Computed values

PBEsol run on WPbBa2O6 (I4/m) finished: electron effective mass = 0.66 m0
LDA run on ordered Sc0.5In0.5N (C2/m) finished: electron effective mass = 0.16 m0
r2SCAN run on YPaO4 (I41/amd) finished: electron effective mass = 2.10 m0
PBE+D3(BJ) run on ordered W0.25Mo0.75S2 (P-6m2), -1% biaxial strain parallel to (0001) finished: electron effective mass = 0.54 m0